Computed values

interstitial O near the SiO2/4H-SiC interfaces on both polar faces (model 3), 5.6 Å inside 4H-SiC at interface 1 with SiO2 (Si face, (0001)), bonds to 1 C plus 2 Si in the +2 charge state and to 4 Si in the -2 charge state
functional: r2SCAN meta-GGA
remark: one site in one model; one charge is only metastable; a charge may be bound only by the small cell; the same calculation in HSE06 missed its lab check
0/-1 trap level above the valence band edge of 4H-SiC: 3.07 eV